Computed values

Calculations on the recoil ejection of SiCl3 from the surface of clean Si(100)-p(2×2) (buckled dimers) + 6.8 HCl/nm² (4.343 eV of recoil energy imparted along the outward normal to the entire SiCl3 moiety, attached via 1 Si–Si bond with its Si lying 1.03 Å beneath the topmost atom, 1.18 nm² simulation cell, 0 K, single run) with r2SCAN molecular dynamics yield a greatest atomic displacement in the substrate at the instant the recoiling SiCl3 escapes of 0.79 Å.